Calculated properties

- AgSnTe2 (Pmmn): r2SCAN+rVV10 density 7.32 g/cm³, energy above competing phases 22 meV/atom, cohesive energy 3.10 eV/atom, states at Fermi level 0.31 per eV per atom
- LaIn₃O₆ (P2₁/m): r²SCAN volume 13.0 Å³ per atom
- Nb₃N₄ (Pnnm): r²SCAN computed band gap 0.00 eV
- AlB2-type TiB2 (P6/mmm): HSE computed band gap 0.00 eV [expt.: band gap 0 eV (a metal, no gap)]